Calculated properties

r2SCAN+rVV10 run on ZrN(100) [Fm-3m] deposited on CaO(100) [Fm-3m], lattice match 2 finished: shortest distance across = 2.29 Å, interface dipole = 1.16 eV